Simulation summary

r2SCAN+SOC run on Cs2Ni3Se4 (Fmmm) (remark: The undoped crystal's own electrons and holes change the coefficient by 10 μV/K or more up to 10¹⁸ per cm³ at 600 K and up to 10¹⁹ at 900 K, and the second set's often at heavier doping and lower temperature too. Those values, of which some even have their sign reversed, hang on the gap, and on giving electrons and holes the same relaxation time. r2SCAN usually makes a gap too narrow. HSE06 gives these bands a gap of 1.93 eV) finished: σ_a/τ (undoped, 600 K) = 0.0073 ×10¹⁸ per Ω m s, σ_a/τ (undoped, 900 K) = 0.16 ×10¹⁸ per Ω m s, undoped electrical conductivity over relaxation time along the b axis at 600 K = 0.0058 ×10¹⁸ per Ω m s, undoped electrical conductivity over relaxation time along the b axis at 900 K = 0.13 ×10¹⁸ per Ω m s, c-axis electrical conductivity per relaxation time σ/τ of the undoped material at 600 K = 0.0017 ×10¹⁸ per Ω m s, c-axis electrical conductivity per relaxation time σ/τ of the undoped material at 900 K = 0.041 ×10¹⁸ per Ω m s
HSE06+SOC run on Ba1 Ca1 Ge1 (Pnma) finished: undoped electrical conductivity over relaxation time at 600 K = 0.0098 ×10¹⁸ per Ω m s, undoped electrical conductivity over relaxation time at 900 K = 0.15 ×10¹⁸ per Ω m s
HSE06+SOC run on Ag2InAlSe4 (I-4) finished: σ_a/τ (undoped, 900 K) = 0.00037 ×10¹⁸ per Ω m s, c-axis electrical conductivity per relaxation time σ/τ of the undoped material at 900 K = 0.00037 ×10¹⁸ per Ω m s
r2SCAN+SOC run on Ir1 Sb1 Se4 (C2/m) (remark: The undoped crystal's own electrons and holes change the coefficient by 10 μV/K or more up to 10¹⁸ per cm³ at 600 K and up to 10¹⁹ at 900 K, and the second set's often at heavier doping and lower temperature too. Those values hang on the gap, and on giving electrons and holes the same relaxation time. r2SCAN usually makes a gap too narrow. HSE06 gives these bands a gap of 0.95 eV) finished: lowest principal conductivity over scattering time at room temperature without doping = 1e-05 ×10¹⁸ per Ω m s, lowest principal conductivity over scattering time at 600 K without doping = 0.015 ×10¹⁸ per Ω m s, lowest principal conductivity over scattering time at 900 K without doping = 0.21 ×10¹⁸ per Ω m s
HSE06+SOC run on N1 Ta1 (I41md) finished: undoped electrical conductivity over relaxation time at 600 K = 0.0053 ×10¹⁸ per Ω m s, undoped electrical conductivity over relaxation time at 900 K = 0.11 ×10¹⁸ per Ω m s
HSE06+SOC run on RhAsP (P21/c) finished: undoped electrical conductivity over relaxation time at 600 K = 0.0047 ×10¹⁸ per Ω m s, undoped electrical conductivity over relaxation time at 900 K = 0.14 ×10¹⁸ per Ω m s
HSE06+SOC run on O6 Pd1 Pt2 Sr1 (Cmmm) finished: σ_a/τ (undoped, 900 K) = 0.00028 ×10¹⁸ per Ω m s, undoped electrical conductivity over relaxation time along the b axis at 900 K = 0.00025 ×10¹⁸ per Ω m s, c-axis electrical conductivity per relaxation time σ/τ of the undoped material at 900 K = 0.00063 ×10¹⁸ per Ω m s
HSE06+SOC run on Mo2 S6 W1 (P3m1) finished: undoped electrical conductivity over relaxation time at 900 K = 0.0011 ×10¹⁸ per Ω m s